Task: estimate the r2SCAN+U result for MgO₂₀Ti₁₁ (No. 8).
Answer: shear modulus of elasticity 66.5 GPa, elastic modulus 177 GPa, negative ratio of transverse to axial strain 0.33, density ρ 3.84 g cm⁻³, bulk modulus B 174 GPa and universal elastic anisotropy (A_U) 0.48

Task: estimate the r2SCAN result for RuYZn (No. 74).
Answer: shear modulus of elasticity 40.3 GPa, elastic modulus 109 GPa, negative ratio of transverse to axial strain 0.35, density ρ 7.91 g cm⁻³, bulk modulus B 119 GPa and universal elastic anisotropy (A_U) 1.6

Task: estimate the r2SCAN result for half-Heusler LuNiSb.
Answer: shear modulus of elasticity 68.7 GPa, elastic modulus 169 GPa, negative ratio of transverse to axial strain 0.23, density ρ 9.79 g cm⁻³, bulk modulus B 106 GPa and universal elastic anisotropy (A_U) 0.08

Task: estimate the r2SCAN result for Al₁₀CaRu₂ (No. 63).
Answer: shear modulus of elasticity 72.2 GPa, elastic modulus 179 GPa, negative ratio of transverse to axial strain 0.24, density ρ 4.03 g cm⁻³, bulk modulus B 115 GPa and universal elastic anisotropy (A_U) 0.10

Task: estimate the r2SCAN result for Ba₃Ga₄Ir₄ (No. 217).
Answer: shear modulus of elasticity 34.7 GPa, elastic modulus 93.0 GPa, negative ratio of transverse to axial strain 0.34, density ρ 9.86 g cm⁻³, bulk modulus B 96.4 GPa and universal elastic anisotropy (A_U) 0.00

Task: estimate the r2SCAN+U result for MgO₈V₃ (No. 14).
Answer: shear modulus of elasticity 45.8 GPa, elastic modulus 120 GPa, negative ratio of transverse to axial strain 0.31, density ρ 3.40 g cm⁻³, bulk modulus B 99.3 GPa and universal elastic anisotropy (A_U) 0.49
Experimentally, MgO8V3 (orthorhombic) has a density of 3.39 g/cm³ (observed).

Q: What does r2SCAN+rVV10 give for arsenous iodide (No. 148)?
A: The shear modulus of elasticity is 9.0 GPa, the elastic modulus is 20.5 GPa, the negative ratio of transverse to axial strain is 0.13, the density ρ is 5.01 g cm⁻³, the bulk modulus B is 8.8 GPa and the universal elastic anisotropy (A_U) is 0.88.
In the lab, it shows a density of 4.73 g/cm³ (hexagonal, 298 K).

Task: estimate the r2SCAN result for F₁₁LaPd₂ (No. 140).
Answer: shear modulus of elasticity 33.8 GPa, elastic modulus 88.4 GPa, negative ratio of transverse to axial strain 0.31, density ρ 4.50 g cm⁻³, bulk modulus B 76.4 GPa and universal elastic anisotropy (A_U) 0.56